DFT results

We ran r2SCAN on Cr2S2Cl in Pnma and found that its total magnetic moment per atom is 0.0 μB/atom. We ran r2SCAN on Fe7Pt in Im-3m and found that its ΔHf is -0.1 eV/atom.